DFT results

crystal & symmetry & method & result \\
\hline
Ag2TeO4 & Fddd & r²SCAN & minimum Te–O interatomic distance 1.83 Å; minimum Ag–O interatomic distance 2.30 Å \\
Y3Ni7B2 & P63/mmc & r²SCAN & minimum Ni–B interatomic distance 2.03 Å; minimum Ni–Ni interatomic distance 2.51 Å; minimum Y–Ni interatomic distance 2.90 Å \\
NaPuO2 & C2/c, no. 15 & r²SCAN & minimum Pu–O interatomic distance 2.37 Å; minimum Na–O interatomic distance 2.44 Å \\
Nb14IrGa & Cmmm, no. 65 & r²SCAN & minimum Nb–Ir interatomic distance 2.77 Å; minimum Nb–Nb interatomic distance 2.78 Å; minimum Nb–Ga interatomic distance 2.83 Å \\
Sc8CoGa2 & C2/m & r²SCAN & minimum Sc–Co interatomic distance 2.60 Å; minimum Sc–Ga interatomic distance 2.76 Å \\
NaZnO & C2/m, no. 12 & r²SCAN & minimum Zn–O interatomic distance 1.93 Å; minimum Na–O interatomic distance 2.26 Å \\
La2MnNi9 & P4/mmm, no. 123 & r²SCAN & minimum Mn–Ni interatomic distance 2.48 Å; minimum Ni–Ni interatomic distance 2.48 Å; minimum La–Ni interatomic distance 2.72 Å \\
LiCuPdF6 & P42nm, no. 102 & r²SCAN & minimum Cu–F interatomic distance 1.95 Å; minimum Li–F interatomic distance 2.03 Å; minimum Pd–F interatomic distance 2.04 Å \\
Hf4SnTe5 & C2/m, no. 12 & r2SCAN+rVV10 & minimum Hf–Sn interatomic distance 2.82 Å; minimum Hf–Te interatomic distance 2.83 Å \\
CsBaVTe4 & P21/m, no. 11 & r2SCAN+rVV10 & minimum V–Te interatomic distance 2.47 Å; minimum Ba–Te interatomic distance 3.48 Å; minimum Cs–Te interatomic distance 3.81 Å \\
PdAl2Cl8 & P21/c & r2SCAN+rVV10 & minimum Al–Cl interatomic distance 2.09 Å; minimum Pd–Cl interatomic distance 2.32 Å \\
LiFeSi2O6 & P21/c & r2SCAN+U & minimum Si–O interatomic distance 1.60 Å; minimum Fe–O interatomic distance 1.92 Å; minimum Li–O interatomic distance 2.03 Å \\
MnCu4Au3 & Pmma, no. 51 & r²SCAN & minimum Cu–Au interatomic distance 2.63 Å; minimum Mn–Cu interatomic distance 2.67 Å \\
CaNiGa4 & Cmcm, no. 63 & r²SCAN & minimum Ni–Ga interatomic distance 2.33 Å; minimum Ga–Ga interatomic distance 2.60 Å; minimum Ca–Ga interatomic distance 2.97 Å \\
CaAg2Au & Cmcm & r²SCAN & minimum Ag–Ag interatomic distance 2.77 Å; minimum Ag–Au interatomic distance 2.80 Å; minimum Ca–Au interatomic distance 3.00 Å \\
LaZr2Co2 & I4/mmm, no. 139 & r²SCAN & minimum Co–Co interatomic distance 2.33 Å; minimum Zr–Co interatomic distance 2.63 Å; minimum La–Co interatomic distance 3.37 Å \\
Nb2NiSeS4 & Cmcm, no. 63 & r2SCAN+rVV10 & minimum Ni–S interatomic distance 2.19 Å; minimum Ni–Se interatomic distance 2.35 Å; minimum Nb–S interatomic distance 2.43 Å \\
CuTcO4 & Cmcm, no. 63 & r²SCAN & minimum Tc–O interatomic distance 1.73 Å; minimum Cu–O interatomic distance 1.94 Å \\
Ba4SrAl6 & P-6m2, no. 187 & r²SCAN & minimum Al–Al interatomic distance 2.71 Å; minimum Ba–Al interatomic distance 3.50 Å; minimum Sr–Al interatomic distance 3.50 Å \\
double perovskite La2MnCrO6 & - & r2SCAN+U & minimum Mn–O interatomic distance 1.89 Å; minimum Cr–O interatomic distance 1.98 Å; minimum La–O interatomic distance 2.43 Å \\
Ca3Ag4In4 & Immm, no. 71 & r²SCAN & minimum Ag–In interatomic distance 2.77 Å; minimum Ca–Ag interatomic distance 3.29 Å \\
Na3CeZr2Te6 & C2/m, no. 12 & r2SCAN+rVV10 & minimum Zr–Te interatomic distance 2.94 Å; minimum Na–Te interatomic distance 3.07 Å; minimum Ce–Te interatomic distance 3.14 Å \\
MnAu6In2 & P42/mnm, no. 136 & r²SCAN & minimum Mn–Au interatomic distance 2.80 Å; minimum Au–In interatomic distance 2.86 Å \\
Mn6FeIr & P4/mmm & r²SCAN & minimum Mn–Fe interatomic distance 2.66 Å; minimum Mn–Ir interatomic distance 2.66 Å; minimum Mn–Mn interatomic distance 2.66 Å \\
Pd2Ge & I4/mmm & r²SCAN & minimum Pd–Ge interatomic distance 2.53 Å \\
RaAmO3 & R-3c, no. 167 & r²SCAN & minimum Am–O interatomic distance 2.22 Å; minimum Ra–O interatomic distance 2.91 Å \\
ZnScCrO4 & Imma, no. 74 & r2SCAN+U & minimum Zn–O interatomic distance 1.96 Å; minimum Cr–O interatomic distance 2.00 Å; minimum Sc–O interatomic distance 2.08 Å \\
CaY5Al4 & P4/mmm, no. 123 & r²SCAN & minimum Y–Al interatomic distance 3.11 Å; minimum Ca–Ca interatomic distance 3.60 Å \\
ordered Hf0.75Zr2.25O & R32, no. 155 & r²SCAN & minimum Hf–O interatomic distance 2.24 Å; minimum Zr–O interatomic distance 2.26 Å \\
CsNiVBr6 & C2, no. 5 & r2SCAN+U+rVV10 & minimum V–Br interatomic distance 2.52 Å; minimum Ni–Br interatomic distance 2.55 Å; minimum Cs–Br interatomic distance 3.55 Å \\
Rh5AuAl4 & P4/mmm, no. 123 & r²SCAN & minimum Rh–Al interatomic distance 2.49 Å; minimum Rh–Au interatomic distance 2.84 Å \\
Hf4SnC3 & P63/mmc, no. 194 & r²SCAN & minimum Hf–C interatomic distance 2.23 Å; minimum Hf–Sn interatomic distance 3.07 Å \\